* KLi2VO4 [#121]: r2SCAN + SOC r²SCAN bandgap including SOC 4.20 eV
* Hg2Ta2F11 [#15]: r2SCAN + SOC r²SCAN bandgap including SOC 1.17 eV